WC gives orthorhombic HfVMn (space group Imma, #74) (ε_[001] = +1%, uniaxial) a calculated Eg of 0.0 eV.
PBE0 gives monoclinic Sn₃SiGe₄ (space group Cm, #8) ((001) plane strained biaxially by -1%) (remark: doubtful: the k-mesh, or the interpolation on it, may be too coarse) a calculated Eg of 0.5 eV.